At the TM level, V3As2 in P4/m shows a density of electronic states g(E) within roughly 0.4 eV on either side of the Fermi level of 0.704 states/eV per atom, a spin polarisation in the vicinity of the Fermi level of 8.92 % and a largest on-site spin moment of 1.233 μ_B.
At the PBEsol level, Nb$_2$PtAl$_3$ in P6$_3$/mmc (on the lattice of Nb2NiAl3) shows a density of electronic states g(E) within roughly 0.4 eV on either side of the Fermi level of 0.383 states/eV per atom.
According to PBEsol+SOC, VNi$_2$Si$_3$ in Fmmm has a density of electronic states g(E) within roughly 0.4 eV on either side of the Fermi level of 0.496 states/eV per atom, a largest on-site spin moment of 0.556 μ_B and a maximum absolute local orbital moment of 0.006 μ_B.
According to PBEsol, MnCo$_4$Te$_6$ in R-3 (-3% biaxial strain in the (0001) plane) (remark: not the ground state) has a density of electronic states g(E) within roughly 0.4 eV on either side of the Fermi level of 0.805 states/eV per atom, a spin polarisation in the vicinity of the Fermi level of -10.55 %, a largest on-site spin moment of 2.761 μ_B and an avg. in-plane stress (+ = tension) of -4.404 GPa.
At the SCAN+rVV10 level, VPt$_3$Se$_6$Te$_2$ in P3m1 (+2% uniaxial strain along [11-20]) (remark: doubtful: the cells may differ in a second way, such as a distortion that only some of them made, so their differences needn't come from the stated change) shows a density of electronic states g(E) within roughly 0.4 eV on either side of the Fermi level of 0.320 states/eV per atom.
According to PBEsol, Pt$_{10}$PbGe in Pmmm has a density of electronic states g(E) within roughly 0.4 eV on either side of the Fermi level of 0.821 states/eV per atom, a VRH shear modulus G of 47.00 GPa, an aggregate Young's modulus Y (VRH) of 132.2 GPa, a Voigt-Reuss-Hill Poisson ratio ν$_{VRH}$ of 0.407, a longitudinal sound velocity v$_l$ (polycrystalline) of 3.893 km/s and a speed of sound (shear waves, polycrystal) of 1.542 km/s.
At the MS2 level, NbSi$_2$C$_3$ in P3m1 (at 6 GPa) shows a density of electronic states g(E) within roughly 0.4 eV on either side of the Fermi level of 0.216 states/eV per atom.
At the HSE06 level, Hf$_3$Ta$_2$NbN$_6$ in P3m1 shows a density of electronic states g(E) within roughly 0.4 eV on either side of the Fermi level of 0.217 states/eV per atom.